1. cyclo[C(CH2CH3)(SiCl)CHCHCHCH]* → EtCp* + SiCl* on Co/Si-terminated CoSi2(110): optB88-vdW//rev-vdW-DF2 (remark: not checked against measurements) reaction energy (each species adsorbed separately) -0.08 eV
2. amorphous MgAl2O4, reaction Mg-O + HF → Mg-F + H-O of one molecule with one Mg-O bond, mean over 3 typical bonds: PBE0-D3(BJ) on r2SCAN+rVV10 geometries (remark: the same calculation in r2SCAN+rVV10 missed its lab check on reaction energies; a learned potential made the glass; the search is unsure in glasses with a metal; many such bonds gave no path) reaction energy (from the free gas and the empty glass, negative if favourable) -0.76 eV
3. reaction AlH(N(CH3)2)* → AlH* + N(CH3)2* on Al-terminated D023-ZrAl3(110): RPBE//rev-vdW-DF2 (remark: this method puts whole depositions too far uphill) reaction energy (each species adsorbed separately) -0.12 eV
4. elementary step Mo(NH2)Cl5* + H* → Mo(NH2)Cl4* + HCl* on β-Mo2N(001) with mixed Mo/N termination: rev-vdW-DF2 (remark: this method puts whole depositions too far uphill) reaction energy (each species adsorbed separately) -1.08 eV
5. BH2* dissociation to BH* + H* at the (100) surface of rhodium: RPBE//rev-vdW-DF2 (remark: not checked against measurements) reaction energy (each species adsorbed separately) -0.21 eV
6. CH3C* → CH3* + C* over the Si-terminated HfSi(210) surface, axes b < c < a: r2SCAN+rVV10//rev-vdW-DF2 (remark: not checked against measurements; the surface itself rearranges) reaction energy (each species adsorbed separately) 1.05 eV
7. clean AlAs(001) c(4×4)β, reaction SiH4(g) → SiH3* + H* (dissociative adsorption) at the two atoms of one dimer (bare As and bare As), centre dimer within its dimer block, A = 1.28 nm²: r2SCAN+rVV10 (remark: not checked against measurements; other bonds change too) reaction energy (from the separated reactants to the product) 0.67 eV
8. cyclo[CH2CH2CH2CH2CH]* → cyclo[CH2CH2CH2CHCH]* + H* on Al/Ru-terminated RuAl(110): RPBE//rev-vdW-DF2 (remark: not checked against measurements) reaction energy (each species adsorbed separately) -0.39 eV
9. BPSG oxide with atomic ratios B/Si = 3/14 and P/Si = 2/14 (simulation cell Si28B6P4O75), reaction P-O + CH3OH → P-OCH3 + H-O of one molecule with one P-O bond, lowest value found among bonds of this type: r2SCAN+rVV10 (remark: this method missed its lab check on reaction energies; the glass is a bond-switching model) reaction energy (from the free gas and the empty glass, negative if favourable) -0.83 eV
10. (CH3)3CNH2* → CH3C(CH3)CH3* + NH2* on Hf/N-terminated HfN(100): optB88-vdW//rev-vdW-DF2 (remark: not checked against measurements) reaction energy (each species adsorbed separately) -0.92 eV
11. SiH2Cl2(ads) → SiH2Cl(ads) + Cl(ads) on WSi2(112) (tetragonal, Si termination, Br precoverage 6.4 nm⁻²), cell cross-section 1.24 nm^2: rev-vdW-DF2 (remark: not checked against measurements; the surface itself rearranges; an adsorbed state may be short-lived; the layer rearranges into a higher form than its reference, and a lower one may exist; the layer has a lower arrangement that the search missed) reaction energy (each species adsorbed separately) 0.06 eV
12. CH3NH* → CH3N* + H* on Al/Cu-terminated η2-CuAl(001) (axes b < c < a): r2SCAN+rVV10//rev-vdW-DF2 (remark: not checked against measurements) reaction energy (each species adsorbed separately) 0.87 eV
13. pristine rutile GeO2(110), etch step *GeBr3 + HBr(g) → *GeBr3-Br + H (on 1 O) (HBr splitting its H-Br bond; once the site has reacted with 3 HBr), supercell cross-section 1.07 nm²: r2SCAN+rVV10 (remark: not checked against measurements; other bonds change too; sensitive to the slab's thickness) reaction energy (from the separated reactants to the product) -1.84 eV
14. reaction Ti(CH3CH(CH3)O)3(CH3C(CH3)O)* → Ti(CH3CH(CH3)O)3* + CH3C(CH3)O* on Si/Ti-terminated Ti5Si3(0001): RPBE//rev-vdW-DF2 (remark: this method puts whole depositions too far uphill; the program warned about an electronic state) reaction energy (each species adsorbed separately) -1.70 eV
15. unpassivated Co(0001) surface, reaction Br* + H* → HBr (ligand's removal by adsorbed hydrogen; following HBr → Br* + H*), periodic surface cell, 0.84 nm²: RPBE//r2SCAN+rVV10 (remark: not checked against measurements) reaction energy (to the separated products) 1.57 eV, reaction energy (to the adsorbed products, before desorption) 1.73 eV, desorption energy of the gaseous product -0.15 eV
16. PH* + * → H* + P* on Al-terminated NiAl(100), with * a surface site: r2SCAN+rVV10//rev-vdW-DF2 (remark: not checked against measurements) reaction energy (each species adsorbed separately) -0.63 eV